crystal  space group  case  lab value  method  remark  result
hexagonal LiO  P63/mmc  neutral Li interstitial, 32-atom cell  -  PBEsol+D3(BJ)  -  total spin magnetic moment of the cell 1 Bohr magnetons; maximum local spin moment 0.433 Bohr magnetons
Hf3Ti2MoN6  Pm  -  -  DFT-r2SCAN  -  formation energy from the elements -1.71 eV per atom
monoclinic In₃AlN₄  Pm  neutral V_In (site 2 of 3), 32-site supercell  -  r²SCAN+rVV10  -  total spin magnetic moment of the cell 3 Bohr magnetons; maximum local spin moment 0.517 Bohr magnetons
rutile TiO2  P42/mnm  neutral Ti vacancy, 24-atom cell  -  DFT-PBEsol  -  total spin magnetic moment of the cell 3.987 Bohr magnetons; maximum local spin moment 0.768 Bohr magnetons
monoclinic Pd₂Au₃(100)  C2/m  4.0 Å thick  -  rev-vdW-DF2  -  electron work function 5.37 eV
orthorhombic LiMnVO₄  Cmcm  N_O (4-fold site), 12.5% N substitution  -  DFT-HSE06  not the ground state  theoretical maximum bandgap in the neighbourhood of the Fermi energy 0.878 eV; theoretical occupied-unoccupied gap 0.124 eV; total spin magnetic moment of the cell 9 Bohr magnetons; maximum local spin moment 4.203 Bohr magnetons
TiSn2S6  C2/m  Al substituting for Sn, 1 in 6  -  DFT-PBEsol  doubtful: it includes the strain energy of another functional's geometry  substitution energy -0.91 eV
WAs2  C2/m  -  -  PET-MAD-S 1.6 (machine-learned potential)  -  formation energy from the elements -0.08 eV per atom
hcp elemental cadmium(101̄1)  -  14.3 Å thick  Cd (phase not stated): mean surface energy 0.675 J/m² (563 to 573 K)  DFT (LDA)  doubtful: it includes the strain energy of another functional's geometry  E_surf 0.61 J m⁻²
GaAl4Sb5  Imm2  (010) surface, 10.9 Å film  Al0.8Ga0.2Sb (alloy, F-43m): band gap 1.49 eV (300 K, cast ingot, p-type 8.6e17 to 2.8e18 cm-3, optical)  DFT-PBEsol  -  theoretical min. direct gap 1.079 eV
orthorhombic TiTaAl₄  Imma  Ge_Al (site 2 of 4), sublattice concentration 1/16  -  PET-MAD-S 1.6 (machine-learned potential)  -  substitution energy 0.35 eV
tetragonal FeNiZnSn  P4mm  -  -  DFT-PBE  -  average volume per atom 14.5 Å3/atom
orthorhombic Si₂CGe(110)  Pmn2₁  9.2 Å thick  -  PBE+D3(BJ)  doubtful: it includes the strain energy of another functional's geometry  E_surf 1.61 J m⁻²
LaB6  Pm-3m  (111) surface, 4.8 Å film  -  DFT-PBE  -  theoretical band gap Eg 0.16 eV
AlN  F-43m  S substituting for N, 1 in 27  -  DFT-r2SCAN  doubtful  total spin magnetic moment of the cell 0.388 Bohr magnetons; maximum local spin moment 0.002 Bohr magnetons
trigonal SnGeSi  P3m1  P_Si (site 2 of 4), sublattice concentration 1/12  -  DFT-PBEsol  -  unit-cell edge length a 4.148 Å; unit-cell edge length c 20.47 Å; mean dopant-site bond length (CN = 4) 2.501 Å; atomic volume change ΔΩ/Ω0 -0.349 %
hexagonal TaNbN₂  P6̄  -  -  DFT-PBEsol  -  unit-cell edge length a 5.188 Å; unit-cell edge length c 5.790 Å
monoclinic Sr₅SbP₂O₁₂  P2/m  -  -  DFT-PBEsol  doubtful: the cell and its end members may not have kept one structure  mixing enthalpy with respect to P1̄ Sr₅Sb₃O₁₂ and P1̄ Sr₅P₃O₁₂ -64.50 meV/atom
Ni2H  R-3m  (11-20) surface, 5.1 Å film  -  DFT-PBE  -  net spin moment 0.26 μB per atom
RuB2-type osmium diboride  -  neutral Bᵢ, 24-site supercell  -  DFT-PBEsol  -  density of electronic states g(E) within roughly 0.4 eV on either side of the Fermi level 0.233 states/eV per atom
monoclinic Al₅PAs₃Sb  Cm  -  -  DFT (LDA)  doubtful: it includes the strain energy of another functional's geometry  formation energy from the elements -0.44 eV per atom
cubic TaNb  Pm3̄m  -  -  r²SCAN+rVV10  -  theoretical band gap Eg 0.00 eV
Sc2InN3  P-3m1  Cd substituting for Sc (site 1 of 2), 1 in 12  -  PET-OMat-S (machine-learned potential)  -  substitution energy 5.73 eV
PbBr₂ (plumbous bromide)  -  Sb_Pb in a sheet, 25% Sb substitution  -  DFT-HSE06  -  theoretical occupied-unoccupied gap 1.379 eV; total spin magnetic moment of the cell 1 Bohr magnetons; maximum local spin moment 0.408 Bohr magnetons
rhombohedral MgZnSn₂O₆  R3  Al_Zn, sublattice concentration 1/4  -  DFT-PBEsol  -  unit-cell edge length a 5.292 Å; unit-cell edge length c 14.03 Å; mean dopant-site bond length (CN = 3) 1.930 Å; atomic volume change ΔΩ/Ω0 -0.342 %
rhombohedral InGaS₂  R3m  -  -  GW (G₀W₀@PBE)  -  theoretical band gap Eg 1.68 eV
monoclinic Mg₇ZnO₈  P2/m  Li_Mg (site 3 of 5), 14.3% Li substitution  -  DFT-PBEsol  -  total spin magnetic moment of the cell 0.996 Bohr magnetons; maximum local spin moment 0.180 Bohr magnetons
tetragonal In₄AlP₂As₃  I4̄m2  -  -  DFT-PBEsol  -  electron effective mass m* 0.03 mₑ
monoclinic Hf₂Zr₄C₃N₃  C2/m  -  -  MACE-MPA-0 (machine-learned potential)  -  formation energy from the elements -1.28 eV per atom
rhombohedral Ga₅As₄Sb(112̄0)  R3m  4.1 Å thick  -  DFT-PBEsol  -  E_surf 0.51 J m⁻²
trigonal InAl₅N₆  P3m1  neutral Al_In, 48-atom simulation cell, with respect to the elemental phases  -  PET-OMat-S+D3(BJ) (machine-learned potential)  -  energy of formation -3.80 eV
trigonal In₂AlSb₃  P3m1  Ga_Al, sublattice concentration 1/4  -  DFT-PBE  -  substitution energy 0.03 eV